Calculated properties

| Compound | Symmetry | Method | Remark | Result |
|---|---|---|---|---|
| yavapaiite-type BaSnP<sub>2</sub>O<sub>8</sub> | - | PBE | - | shortest center-to-vertex distance in the Sn coordination polyhedron 2.030 angstrom; longest Sn–neighbour distance in the first coordination sphere 2.083 angstrom |
| Fe<sub>2</sub>Sb | P4/nmm | rSCAN | not the ground state | N(E) within ~0.4 eV of E<sub>F</sub> 0.788 states/eV per atom; maximum local spin moment 2.795 μ_B |